DFT results

We ran r2SCAN with semicore states on an O atom (bonded to 2 In and 1 Ga at 1.84 to 2.14 Å) in amorphous mixed oxide of indium, gallium and zinc in the atomic proportions 5:1:6 (pristine, quenched model 4) (remark: such values missed their lab check; a learned potential made the glass) and found that its quadrupole coupling C_Q of ¹⁷O is 4.81 MHz.
When the reaction Ti(CH3)Cp2* → Ti(CH3)(Cp)* + (Cp)* on Si-terminated C54-TiSi2(111) is calculated with RPBE//rev-vdW-DF2 (remark: a much lower path may exist; DFT didn't follow the whole path), the activation barrier from the adsorbed reactant is 1.47 eV.
When the product-side complex on the gas-phase silylation pathway from RhCl₃ + Si₂H₆ to Rh(SiH₃)Cl₂ + SiH₃Cl (singlet state) is calculated with ωB97X-D3(BJ) (remark: a ground state's spin is unsure), the entropy at 298 K and 1 bar relative to the separated reactants is -180.3 J/(mol K).
When a Ga atom (bonded to 4 O; 3.57 Å from the defect) at an O vacancy (charge +2; the missing O was bonded to 2 In and 1 Ga; nearest metals In at 2.3 Å, In at 2.5 Å, Ga at 3.0 Å, In at 3.2 Å and Ga at 3.4 Å) in InGaZnO₄ with an amorphous structure is calculated with HSE06 on r2SCAN geometries (remark: such values missed their lab check; a learned potential made the glass), the quadrupole coupling C_Q of ⁷¹Ga is 14.8 MHz.
When an ordered monolayer of the thiol C12H26S (R-SH → RS* + ½ H2, R = dodecyl) on bare Rh(111) surface (4.6 molecules per square nanometre, with 2 in the computational cell) is calculated with BEEF-vdW on rev-vdW-DF2 geometries (remark: this kind of calculation missed its lab check; such changes were mostly too negative), the change in work function on coating is -1.54 eV.
We ran ωB97M-V//ωB97X-D3(BJ) on the gas-phase ion-pair formation e⁻ + RhCp(C2H4) → RhCp⁻ + C2H4⁺ + e⁻ (remark: not checked against measurements) and found that its thermochemical threshold energy at 0 K is 11.39 eV.
When the reaction Ti(CH3C(CH2)CH3)CpCl2* → TiCpCl2* + CH3C(CH2)CH3* on Al-terminated γ-TiAl(110) is calculated with r2SCAN+rVV10//rev-vdW-DF2 (remark: the same calculation in rev-vdW-DF2 missed its lab check; the energy of spin polarization is rev-vdW-DF2's; may be too high, as its change with spin is borrowed; no saddle, as the path falls straight to the products; the slab's lower magnetic state isn't used), the energy of the proposed path's top above the adsorbed reactant is 0.27 eV.
When Sc-substituted GaN in the layered hexagonal phase, kept flat, with Sc at 41.7% cation-site occupancy (in-plane cell vectors of the wurtzite phase's (0001) plane scaled by +1% biaxial strain, one special quasi-random Ga₂₈Sc₂₀N₄₈ cell) is calculated with LDA (remark: the same calculation in HSE06 missed its lab check), the calculated band gap (counting any defect levels) is 1.7 eV.
We ran HSE06 on interstitial H in a non-crystalline In-Ga-Zn mixed oxide (In:Ga:Zn = 2:1:1 by moles of metal) (structure 5, 171 atoms per cell, E_F = E_C, μ = ½E(H₂)) (remark: a learned potential made the glass; not checked against measurements; includes a lasting rearrangement of the glass) and found that its formation energy at the most stable site (charge -1, as a hydroxyl beside two trapped electrons) is 0.05 eV.
When hexagonal wurtzite GaN with a cation-site Be fraction of 8.33% and an anion-site O fraction of 8.33% (cell relaxed to zero stress, single Ga₄₄Be₄N₄₄O₄ SQS, all units switched together via the layered hexagonal phase) is calculated with r2SCAN (remark: not checked against measurements), the switching barrier is 440.4 meV per formula unit, the energy of the reversed state relative to the start, with the dopants left in place is 1.8 meV per formula unit and the spontaneous polarization (half the charge switched along c) is 132.6 μC/cm².
When MoBr₄* + SiH₃* → MoBr₃* + SiH₃Br* on Mo₃Si(110) (Si termination) is calculated with harmonic transition-state theory on r2SCAN+rVV10//rev-vdW-DF2 (remark: the same calculation in rev-vdW-DF2 missed its lab check on barriers; only an estimate, as no saddle converged), the log10 of the forward rate constant in s⁻¹ (200 °C, per site at unit coverages) is 2.6, the log10 of the forward rate constant in s⁻¹ (300 °C, per site at unit coverages) is 4.5, the log10 of the forward rate constant in s⁻¹ (400 °C, per site at unit coverages) is 5.8 and the log10 of the backward rate constant in s⁻¹ (300 °C, per site at unit coverages) is -0.2.
When an isolated pair of neutral O and F atoms (lowest electronic state found, the interaction energy over the bare nuclei's repulsion) is calculated with scalar-relativistic r2SCAN (remark: not checked against measurements), the screening function (0.3 Å apart) is 0.223, the screening function (0.35 Å apart) is 0.180, the screening function (0.4 Å apart) is 0.144, the screening function (0.45 Å apart) is 0.115, the screening function (0.5 Å apart) is 0.0901 and the screening function (0.6 Å apart) is 0.0547.
We ran transition-state theory on r2SCAN-D4//PBE0-D3(BJ) on the gas-phase reaction InEt3 + HF → InEt2F + C2H6 (remark: not checked against measurements; the reactants first form a complex; the barrier from the reactants' complex may be much higher) and found that its log10 of the rate per molecule in s⁻¹ under 100 Pa of the co-reactant (200 °C) is 5.0, its log10 of the rate per molecule in s⁻¹ under 100 Pa of the co-reactant (300 °C) is 4.6 and its log10 of the rate per molecule in s⁻¹ under 100 Pa of the co-reactant (400 °C) is 4.3.
We ran r2SCAN+rVV10 on a free-standing Hf₀.₅Zr₀.₅O₂ slab (parent phase: tetragonal P42/nmc, orientation: (112), cation layers: 8) (3.6 × 3.6 × 5.2 Å cell setting, Hf/Zr ordered in alternate layers, 3 excess O bound as peroxide per 37 Å² of each surface) (remark: not checked against measurements; it may have no barrier to the lower form; only metastable) and found that its mean bond length in cation layer 7 (counted from the face with the higher vacuum level) is 2.121 Å and its mean bond length in cation layer 8 (counted from the face with the higher vacuum level) is 2.140 Å.
We ran ωB97M-V//ωB97X-D3(BJ) on the gas-phase dissociative ionization e⁻ + CoEt(CO)3 → CoEt(CO)2⁺ + CO + 2 e⁻ (remark: not checked against measurements; far from the other functionals; the double hybrid and the other functionals disagree) and found that its thermochemical threshold energy at 0 K is 7.55 eV.
We ran ωB97M(2)//PBE0-D3(BJ) on the gas-phase reaction B(OtBu)3 → B(OH)(OtBu)2 + Me2C=CH2 (remark: not checked against measurements) and found that its reaction enthalpy at 298 K is 60.8 kJ/mol.
We ran ωB97X-D3(BJ) on the transition state of the gas-phase abstraction MoO2I2 + SiCl3 → MoO2I + SiCl3I (doublet path) and found that its Mo-I distance (breaking bond) is 2.58 Å, its Mo-I Mayer bond order (breaking bond) is 1.05, its Si-I distance (forming bond) is 3.03 Å and its Si-I Mayer bond order (forming bond) is 0.32.
When ScCl₃* dissociation to ScCl₂* and Cl* on the Al/Sc-terminated Al₃Sc(111) surface at a preadsorbed H coverage of 10.3 nm⁻² (periodic surface cell of 1.16 square nanometres) is calculated with RPBE//rev-vdW-DF2 (remark: the barrier may be far too high, as the path may not begin at the reactant's lowest pose; the layer rearranges into a higher form than its reference, and a lower one may exist), the activation barrier from the adsorbed reactant is 0.88 eV, the energy of the transition state relative to the gas-phase reactant is -0.36 eV and the energy of the transition state less that on the clean surface, both relative to the gas is 0.75 eV.
When molybdenum in an interstitial position in HfSiO₄ (hafnium(IV) silicate) (space group I4₁/amd) is calculated with HSE06 (remark: a lower state may be missing; this method missed its lab check on levels), the zero phonon line (hole capture at charge +1) is 4.16 eV, the relaxation energy (hole capture at charge +1) is 0.98 eV, the mean phonon energy (hole capture at charge +1) is 74 meV, the lower bound on the Huang Rhys factor (hole capture at charge +1) is 13.3, the classical barrier to nonradiative capture (hole capture at charge +1) is 2.57 eV and the emission peak if radiative (hole capture at charge +1) is 3.18 eV.
When the reaction O-H* + butanal → O-(butanal·H)* on amorphous Al₂O₃ surface bearing 7.2 OH groups per nm² (1.11 nm² periodic slab model) is calculated with optB88-vdW//r2SCAN+rVV10 (remark: r2SCAN+rVV10 missed its lab check on barriers; includes a surface proton's move; one patch of a glass that a learned potential made; other bonds change too; the slab has a lower form), the activation barrier (from the adsorbed state) is 1.05 eV.
We ran LAK on r2SCAN geometries on an O atom (bonded to 3 Ga; 2.89 Å from the defect) at an O vacancy holding one H (charge -1; as H on metal; the missing O was bonded to 1 In, 2 Ga and 1 Zn; nearest metals Ga at 1.6 Å, In at 1.8 Å, Ga at 2.1 Å, Zn at 2.6 Å and Zn at 3.6 Å) in amorphous mixed oxide of indium, gallium and zinc in the atomic proportions 1:2:1 (remark: such values missed their lab check; a learned potential made the glass; metals trap two of the electrons, and in HSE06 such forms are almost never as stable as charge +1) and found that its quadrupole coupling C_Q of ¹⁷O is 5.38 MHz.
We ran LAK on r2SCAN geometries on a Zn atom (bonded to 5 O at 1.95 to 2.48 Å) in amorphous mixed oxide of indium, gallium and zinc in the atomic proportions 1:1:4 (pristine, quenched model 4) (remark: such values missed their lab check; a learned potential made the glass; the sign means little, as η is near 1) and found that its quadrupole coupling C_Q of ⁶⁷Zn is 9.7 MHz.
When Al(C₂H₅)F₂ adsorbed on NiAl(110) exposing both Al and Ni atoms is calculated with rev-vdW-DF2, the zero-point energy change on adsorption is 0.01 eV, the net Bader charge on the adsorbate is -0.36 e, the work function change on adsorption (one adsorbate per 0.94 nm²) is -0.15 eV and the highest harmonic wavenumber of the adsorbate is 2982 cm-1.
We ran transition-state theory on rev-vdW-DF2//r2SCAN+rVV10 on the reaction Ru(PhEt)(Et-chd) → Ru(PhEt)* + Et-chd* (Ru(PhEt)(Et-chd) = (1-ethyl-1,4-cyclohexadiene)(ethylbenzene)ruthenium) at a full inhibitor layer of ethanol (bound by EtOH → C2H5O* + ½ H2; 5.7 per nm²) on bare Ru(0001) (1.57 nm² cell, gas at 10 Pa) (remark: not checked against measurements; from a constrained structure, not a true saddle; the inhibitors move aside, over an unknown barrier; with estimated vibrations) and found that its log10 of the rate constant of the reaction from the adsorbed state in s⁻¹ (250 °C) is -35.9.
When co-substituted antipolar Pbca-HfO₂ with Ta at a cation fraction of 6.25% and N at an anion fraction of 3.12% (0 GPa, Hf₃₀Ta₂O₆₂N₂ quasirandom supercell, single configuration) is calculated with PBEsol (remark: not checked against measurements), the energy relative to the polar Pca21 phase is -16.2 meV per formula unit.
When SiCHCH₂(ads) on Cu(111) is calculated with rev-vdW-DF2 (remark: this method missed its lab check), the formation energy (against CH4(g), SiH4(g) and H2(g)) is 2.24 eV.
We ran B3LYP-D4/C-PCM with no outer waters on aqueous-phase [Ru(H₂PO₄)(H₂O)₅]+ (octahedral, singlet, ligand bound by 1 phosphoryl O, protonated at phosphoryl O ×2; ligand, in any protonation state: phosphate) and found that its bond length from Ru to the ligand's phosphoryl O is 2.139 Å, its shortest bond length from Ru to water is 2.140 Å and its longest bond length from Ru to water is 2.147 Å.
We ran RPBE//rev-vdW-DF2 on the reaction CHCHCHC(C)CH* → CHCHCH* + CHCC* on Ni-terminated δ-Ni2Si(100) (axes b < a < c) (remark: not checked against measurements) and found that its reaction energy (each species adsorbed separately) is 0.34 eV.
We ran r2SCAN with semicore states on an In atom (bonded to 6 O at 2.10 to 2.26 Å) in amorphous In-Zn mixed oxide with a molar In-to-Zn ratio of 5:1 (pristine, quenched model 1) (remark: such values missed their lab check, which had only other elements; a learned potential made the glass) and found that its quadrupole coupling C_Q of ¹¹⁵In is 70 MHz.
When the reactant complex of the gas-phase reaction Ru(chd)(CO)2 + HOSiH2OSiH2OH → RuH(OSiH2OSiH2OH)(chd)(CO)2 (singlet; second reactant: a molecular model of a pair of neighbouring silanols; surface modeled: silica; chd: 1,3-cyclohexadiene) is calculated with ωB97X-D3(BJ), the entropy at 298 K and 1 bar relative to the separated reactants is -202.9 J/(mol K), the Ru-Si distance (additional bond between the two reactants) is 2.38 Å, the Ru-Si Mayer bond order (additional bond between the two reactants) is 0.73, the Ru-H distance (additional bond between the two reactants) is 1.64 Å, the Ru-H Mayer bond order (additional bond between the two reactants) is 0.57 and the total Hirshfeld charge on the first reactant's atoms is 0.20 e.
We ran rev-vdW-DF2 on H₂S/ZrN(100), clean surface (coverage 0.73 per nm², reacted: split into SH (on Zr) and H (on Zr), 1 S-H bond opened) (remark: the same calculation in r2SCAN+rVV10 missed its lab check; other products may be lower) and found that its reactive adsorption energy from the gas (negative if exothermic) is -1.89 eV.
When 1/3[1̄21̄0](101̄0) slip in InAs (indium monoarsenide) (space group P6₃mc) (interplanar spacing 2.49 Å at the slip plane) is calculated with LDA on r2SCAN geometries (remark: not checked against measurements), the unstable stacking fault energy (relaxed only along the normal) is 789 mJ/m².